{"formula": "rhombohedral SrB₂PbO₆", "sg": "R3̄", "xc": "DFT-PBEsol", "formation energy per atom [eV atom⁻¹]": -2.22}
{"formula": "YSc3O6", "sg": "R-3", "xc": "DFT (LDA)", "formation energy per atom [eV atom⁻¹]": -3.84}
{"formula": "monoclinic Al₅In₃PAs₇", "sg": "Pm", "xc": "MACE-MPA-0 (machine-learned potential)", "formation energy per atom [eV atom⁻¹]": -0.39}
{"formula": "orthorhombic PbGa₃Zn₆Sr₃Ge₂", "sg": "Fmm2", "xc": "PET-OMat-S (machine-learned potential)", "formation energy per atom [eV atom⁻¹]": -0.36}
{"formula": "tetragonal AlPb₂AgLa", "sg": "I4̄m2", "xc": "PBEsol+D3", "formation energy per atom [eV atom⁻¹]": -0.24}
{"formula": "tetragonal CuHfSi₂", "sg": "P4/nmm", "xc": "DFT-PBEsol", "formation energy per atom [eV atom⁻¹]": -0.55}
{"formula": "orthorhombic Mn₂U", "sg": "Cmcm", "xc": "DFT-PBEsol", "formation energy per atom [eV atom⁻¹]": -0.06}
{"formula": "cubic AlCuAgLu", "sg": "F4̄3m", "xc": "MS1", "formation energy per atom [eV atom⁻¹]": -0.37}
{"formula": "tetragonal Ir₂Ta₃", "sg": "P4/mmm", "xc": "DFT-HSE06", "remark": "doubtful: it includes the strain energy of another functional's geometry", "formation energy per atom [eV atom⁻¹]": -0.57}
{"formula": "orthorhombic Hf₂BiScBa₂O₉", "sg": "Cmmm", "xc": "DFT-HSE06", "formation energy per atom [eV atom⁻¹]": -3.07}
{"formula": "orthorhombic SnAu₂SrBa", "sg": "Imm2", "case": "Imm2 order with 47% unlike pairs", "xc": "N12", "remark": "doubtful: it includes the strain energy of another functional's geometry", "formation energy per atom [eV atom⁻¹]": -0.61}
{"formula": "tetragonal CoIrY₂", "sg": "P4/mmm", "xc": "PET-OMat-S (machine-learned potential)", "formation energy per atom [eV atom⁻¹]": -0.49}
{"formula": "monoclinic ZnHgSeTe", "sg": "Cc", "xc": "DFT-PBEsol", "formation energy per atom [eV atom⁻¹]": -0.34}
{"formula": "hexagonal NiFeSb", "sg": "P6̄2m", "xc": "MACE-MPA-0 (machine-learned potential)", "remark": "not the ground state", "formation energy per atom [eV atom⁻¹]": 0.10}
{"formula": "tetragonal Ni₂CoMgB", "sg": "P4/mmm", "xc": "PET-OMat-S (machine-learned potential)", "formation energy per atom [eV atom⁻¹]": -0.22}
{"formula": "tetragonal OsCoYGe₂", "sg": "I4̄m2", "xc": "OFR2", "formation energy per atom [eV atom⁻¹]": -0.52}